Simulation summary

| Compound | Symmetry | Theory | Formation energy [eV per atom] |
|---|---|---|---|
| NaZnMnI5 | R3, no. 146 | r²SCAN | -0.83 |
| RbAg2AsO4 | I-42m, no. 121 | HSE06 | -1.05 |
| Pt6S5Br2 | Amm2, no. 38 | HSE06+D3 | -0.50 |
| LiIO4 | P21/c, no. 14 | r²SCAN | -0.72 |
| Th3P4-type Pa3As4 | - | PBEsol | -1.04 |
| Ba4CoO5 | R-3m, no. 166 | r2SCAN+U | -2.46 |
| Y4CI5 | C2/m, no. 12 | r2SCAN+D4 | -1.32 |
| TaNbC2 | R-3m, no. 166 | PBE | -0.57 |
| LaIr3Si2 | P6/mmm, no. 191 | r²SCAN | -1.01 |
| La3Y4Pd3 | P63mc | PBE | -0.54 |
| BaSiH6 | C2/c | PBE | -0.24 |
| LaYSi2Te6 | R3 | r2SCAN+rVV10 | -0.91 |
| CN2S2Cl2 | Pbca | rev-vdW-DF2 | 0.04 |
| LiAgCrO4 | Imma, no. 74 | r²SCAN | -1.61 |
| Zr2IBr3 | Pm | r2SCAN+rVV10 | -1.38 |
| Hf3GeC2 | P63/mmc, no. 194 | r²SCAN | -0.98 |
| Tl2Mn2O7 | Fd-3m | r2SCAN+U | -1.43 |
| Cs3FeBr5 | I4/mcm | r2SCAN+U | -1.68 |
| NaGd2F7 | Immm, no. 71 | PBE | -3.74 |
| Si7B | I-42m | PBE | 0.09 |
| Cs3LiPb4 | Pmn21, no. 31 | r²SCAN | -0.31 |
| LiPdRhF6 | R3, no. 146 | PBE | -1.70 |
| Tm3Mg | Fm-3m | PBE | 0.06 |
| Ruddlesden-Popper Ba2ZrS4 | - | r2SCANh | -2.27 |